Calculated properties

| formula | symmetry | system | method | result |
|---|---|---|---|---|
| V3MnO6 | R3 | - | r2SCAN+rVV10 | net magnetization 0.00 μB per atom |
| CuRhO5P | C2/c | - | r2SCANh | calculated band gap 2.36 eV |
| Sc3Co4Ge4 | Immm | double counting: fixed, kelvin: 600 | PBEsol+DMFT at 600 K with a fixed double counting, paramagnetic | DMFT gap in the paramagnetic phase 0.0 eV; DMFT mass enhancement 1.4; Sommerfeld coefficient γ per formula unit from DMFT 28.1 mJ/(mol K²); largest dynamically screened local magnetic moment along a single axis in the paramagnetic phase (DMFT) 0.3 μ_B; largest DMFT instantaneous local moment m_inst along the spin quantisation axis 1.45 μ_B |
| Co2V | Pnma | - | PBEsol | calculated band gap 0.00 eV |
| Mg2Ce2Ba2N5 | P-3m1 | - | PBEsol | atomic volume 16.4 Å³ per atom |
| ZrRuTe | F-43m | - | HSE06 | calculated band gap 1.75 eV |
| SrPdSn3 | I4mm | - | PBE | D_calc 6.76 g/cm³; decomposition energy ΔEd (compound minus competing phases) -31 meV atom⁻¹; energy of cohesion 3.53 eV per atom; electronic DOS g(EF) 0.39 per eV per atom |
| Co5Ru3P4 | Pm | - | r²SCAN | D_calc 8.78 g/cm³; energy of cohesion 5.14 eV per atom; electronic DOS g(EF) 0.463 per eV per atom |
| Na2H(BH4) | Pmc21 | - | LDA | atomic volume 10.5 Å³ per atom |
| Ti4NH3 | R-3m | - | r²SCAN | net magnetization 0.00 μB per atom |
| Na2MgC4 | I-42d | - | r²SCAN | net magnetization 0.00 μB per atom |
| AlOCl | P4_2/nmc | - | r²SCAN | electronic contribution to the dielectric constant from r2SCAN 2.86 |
| NiPrTeO6 | P2_1/c | - | r²SCAN | D_calc 6.12 g/cm³; decomposition energy ΔEd (compound minus competing phases) -33 meV atom⁻¹ |
| Ti5Te4 | I4/m | - | PBEsol | D_calc 6.70 g/cm³; electronic DOS g(EF) 0.75 per eV per atom |
| UCr2O6 | P-31m | - | r²SCAN | site magnetic moment (max.) 2.29 μ_B; net magnetization 0.00 T; min(E_non-FM) − EFM -50 meV per magnetic atom |
| Hf4La2O11 | Cm | - | HSE06 | calculated minimum direct energy gap 5.77 eV |